Simulation summary

reduced-density amorphous InGaZnO4 (ρ = 5.53 g cm⁻³), Zn atom (bonded to 4 O; 2.53 Å from the defect) at an O vacancy (charge +2; the missing O was bonded to 1 In, 2 Ga and 1 Zn; nearest metals In at 2.4 Å, Ga at 2.5 Å, Zn at 2.5 Å, Ga at 2.7 Å and Ga at 3.3 Å) / HSE06 on r²SCAN geometries (remark: such values missed their lab check; a learned potential made the glass) / zinc-67 quadrupolar coupling C_Q -35.9 MHz